The point defect Hf_Sc (site 1 of 2) in trigonal ScAlN₂ (P-3m1) (substituted fraction x = 1/12) was studied in r2SCAN (remark: doubtful), where its substitution energy equals 0.15 eV.

The point defect Hg_Al (next to 4 P) in orthorhombic Al₄P₃As (Amm2) (-1.2% biaxial strain in the (001) plane, 1/16 doping) was studied in PBE (remark: doubtful: it includes the strain energy of another functional's geometry), where its substitution energy equals 2.33 eV.